Computed values

hexagonal InMg2N(11-20) surface (space group P63/mmc), 4.8 Å thick by HSE06 → E_vac − EF 4.0 eV
rhombohedral KO3I(11-20) surface, 12.3 Å thick by r²SCAN → average distance from each atom to its closest neighbor 2.000 angstrom, film thickness measured between the outermost atomic centers 11.07 angstrom, shortest interatomic distance d_min 1.799 angstrom
La2OS2, (010) slab, slab thickness of about 8 Å, indexed in the ordered cell, S atoms nearest the surface replaced with Se by HSE06 → calculated lowest direct band-gap energy E_dir 2.520 eV
trigonal SnGa2Co2(0001) surface (space group P-3m1), 4.9 Å thick by MACE-MPA-0 (machine-learned potential) → specific surface energy 1.3 J/m2
YScAgCu, (110) film, about 10 Å thick, with La for the outermost Y by optB88-vdW → calculated energy band gap 0.0 eV
orthorhombic Nb3TaZr4N8 (space group Amm2), substitutional carbon on the nitrogen site (C_N) (next to 3 Nb, 1 Ta and 2 Zr), site fraction 1/16 by r²SCAN → average DOS within approximately ±0.4 eV of the Fermi level 0.391 states/eV per atom
rhombohedral Bi3SnLa8Te4 (space group R-3m), neutral tellurium vacancy (V_Te) (site 2 of 2), 32-atom host supercell by TM → average DOS within approximately ±0.4 eV of the Fermi level 0.507 states/eV per atom
tetragonal ZnHgO2 (space group I-42d), substitutional silver on the mercury site (Ag_Hg), site fraction 1/8 by r²SCAN → substitution energy 0.9 eV
hexagonal AuLaSi (space group P63/mmc), substitutional copper on the gold site (Cu_Au), 12.5% Cu-doped by r2SCAN+SOC → average DOS within approximately ±0.4 eV of the Fermi level 0.500 states/eV per atom
orange HgI2 (space group I41/amd), atomically thin sheet, 1L by r2SCAN+D3(BJ) → ionisation energy 6.7 eV
Zr2S3Se (space group Pmn21) by mBEEF (remark: doubtful: it includes the strain energy of another functional's geometry) → ΔEf -1.7 eV/atom
rhombohedral CoMgLi2F6 (space group R3), neutral lithium vacancy (V_Li) (3-fold site), 40-atom cell, chemical potentials of the pure elements by r2SCAN+rVV10 → defect formation energy 4.2 eV
orthorhombic Al2GaRu3(010) surface (space group Cmmm), 6.3 Å thick by HSE06 → E_vac − EF 4.9 eV
rhombohedral Cu9YMg2 (space group R-3m) by PET-OMat-S (machine-learned potential) → modulus of rigidity (Hill average) 39.43 GPa, modulus of elasticity (Hill average) 104.5 GPa, elastic stiffness coefficient c11 149.4 GPa, elastic stiffness coefficient c12 73.00 GPa, elastic stiffness coefficient c13 70.88 GPa, elastic stiffness coefficient c33 167.3 GPa
Ra2LuSbO6 (space group Fm-3m), neutral O interstitial, 30-atom cell by r2SCANh (remark: doubtful) → calculated largest Eg near the Fermi energy 2.337 eV
kesterite ZnCu2GeS4, substitutional platinum on the zinc site (Pt_Zn), site fraction 1/5 by LDA (remark: doubtful) → total spin magnetic moment of the cell 0.368 Bohr magnetons, maximum site-projected spin moment 0.108 Bohr magnetons
Sc3Ir2Cu (space group P2/m) by r²SCAN → average DOS within approximately ±0.4 eV of the Fermi level 0.490 states/eV per atom
half-Heusler MgNiSb (space group F-43m), Ag substituting for Mg, 1 in 8 by HSE06 → average DOS within approximately ±0.4 eV of the Fermi level 0.373 states/eV per atom
tetragonal Al2PtRh (space group P4/mmm) by SOGGA → K0 215 GPa
trigonal VCdCsCl6 (space group P312) by HSE06 → calculated electronic gap between occupied and empty levels 2.883 eV, maximum site-projected spin moment 1.885 Bohr magnetons
AgNCO (space group P21/m), sheet, 2 layers by GAM → electron band mass 1.44 mₑ
Ba2AuO2I (space group R-3m) by rev-vdW-DF2 (remark: doubtful: it includes the strain energy of another functional's geometry) → ΔEf -2.1 eV/atom
rhombohedral CuAg3(11-20) surface (space group R-3m), 4.2 Å thick by r²SCAN → average DOS within approximately ±0.2 eV of the Fermi level 0.283 states/eV per atom
orthorhombic AlZr3Hf2 (space group Amm2) by PET-OMAD-S (machine-learned potential) → K0 98 GPa